DFT results

When tetragonal Y5CoAu4 (P4/mmm, #123) is calculated with PBEsol, the volume is 21.5 Å³ per atom.

When cubic ordered SrTe0.75S0.25 (Pm-3m, #221) (uniaxial [001] strain of -1%) is calculated with r2SCAN, the volume is 35.2 Å³ per atom.

We ran SevenNet-l3i5 (machine-learned potential) on cubic ScGaBr6 (Fm-3m, #225) and found that its energy of formation is -1.15 eV per atom.

We ran r2SCAN on V2Ti3Si4 (P21/c) and found that its volume is 14.4 Å³ per atom.

When wurtzite-derived Mg2PN3 (uniaxial [001] strain of +1.5%) is calculated with HSE06+BSE, the binding energy of the lowest direct exciton is 0.576 eV, the energy of the lowest bright exciton is 5.285 eV, the reflectance at 589 nm is 12.71 % and the refractive index at 589 nm is 2.108.

When monoclinic Pb3ZrTiSnO9 (Cm, #8) ((010) plane strained biaxially by -1.5%, remaining dimensions unchanged) is calculated with mBJ, the calculated band gap is 3.37 eV.

We ran r2SCAN on monoclinic Sn3Se4 (C2/m, #12) (-2% isotropic strain within the (001) plane) and found that its longest distance from Se to its first shell of neighbours is 3.024 Å and its strain normal to the (001) plane is 2.354 %.

When Ge2ZrSnO6 (Pm) is calculated with PBEsol, the calculated band gap is 2.44 eV.

When trigonal AgNiIn2 (P3m1, #156) is calculated with LDA (remark: doubtful: the k-mesh, or the interpolation on it, may be too coarse), the density of states within about 0.2 eV of the Fermi level is 0.527 states/eV per atom and the mean Fermi velocity is 5.590 10⁵ m/s.

When tetragonal Mg3WN4 (I-42m, #121) is calculated with r2SCAN, the hole mass (harmonic mean over directions) is 2.622 m_e.

When rhombohedral MnAlBSnO6 (R3, #146) (using the HgAlBSnO6 cell parameters) is calculated with r2SCAN (remark: doubtful: a control may not isolate what it is meant to, or may not be quite as described), the mean electron mass is 0.40 electron masses.

When hexagonal TlPbGeO3F (P-6m2, #187) is calculated with GW (G₀W₀@r2SCAN), the calculated band gap is 3.95 eV.

When Sc5GaTe4 (I4/m) (at 2 GPa) is calculated with r2SCAN+rVV10, the calculated band gap is 0.00 eV.

We ran PBEsol on tetragonal NpRh2Ge2 (I4/mmm, #139) (uniaxial [001] strain of +1.5%) and found that its mean transverse strain is -0.440 %.

We ran r2SCAN+D3(BJ) on monoclinic C12H12S4 (P21/c, #14) (P = 4 GPa) and found that its lowest optical phonon at the zone centre (negative if imaginary) is 32.67 cm⁻¹.

When tetragonal NaAlSiSe4 (I-4, #82) (using the NaAlSiS4 cell parameters) is calculated with HSE06 (remark: doubtful), the mean electron mass is 0.43 electron masses.

We ran HSE06 on tetragonal BaAgCuPb2 (P4/nmm, #129) and found that its calculated band gap is 0.00 eV.

When triclinic BaSrCuAsO (P-1, #2) is calculated with SevenNet-0+D3(BJ) (machine-learned potential), the volume is 22.5 Å³ per atom.

We ran vdW-DF-cx on Sb8SeS5Te6 (Pm) (remark: doubtful: it includes the strain energy of another functional's geometry) and found that its energy of formation is -0.27 eV per atom.

When tetragonal V5MnFe4 (P4/mmm, #123) (+1.5% isotropic strain within the (001) plane) is calculated with PBEsol+DMFT, the largest lasting moment of a d shell in the paramagnet is 0.719 μB, the largest instantaneous moment of a d shell is 1.880 μB and the mass enhancement of the quasiparticles is 1.752.

We ran RPA@r2SCAN on hexagonal HgO (P63mc, #186) (remark: doubtful: it includes the strain energy of another functional's geometry) and found that its energy relative to the Pnma structure is 145.5 meV/atom.

We ran LDA on C6H8B2O4 (P-1) (remark: doubtful) and found that its hole mass (harmonic mean over directions) is 1.769 m_e.

When trigonal Mg2TaO3 (P-3m1, #164) is calculated with PBEsol, the elastic constant C33 is 411.9 GPa, the elastic constant C44 is 133.7 GPa, the Poisson's ratio (Hill average) is 0.256, the longitudinal speed of sound in a polycrystal is 6.804 km/s, the transverse speed of sound in a polycrystal is 3.897 km/s and the elastic Debye temperature is 605.0 K.

When triclinic Cu2CdSnS2Se2 (P1, #1) (P1 ordering, 50% unlike pairs) is calculated with PBEsol, the energy relative to the C2 order is 13.69 meV/atom.